When cyclo[CCH(O)CH2CH2CCHCHCH] adsorbed on Rh(111) is calculated with rev-vdW-DF2, the shortest bond from adsorbate O to surface Rh is 1.98 Å, the shortest bond from adsorbate C to surface Rh is 2.04 Å, the O-C bond length within the adsorbate is 1.41 Å and the longest C-C bond length within the adsorbate is 1.55 Å.